When cleavage through a sheet of Os on Ru sites in the (0001) plane of Ru [P63/mmc] (3.95 Os per nm² or 1 per 4 primitive cells of the plane, neutral cell, cut between atomic planes 2.13 Å apart) is calculated with r2SCAN (remark: not checked against measurements), the relaxed cleavage energy (sum over both faces) is 5.82 J/m2.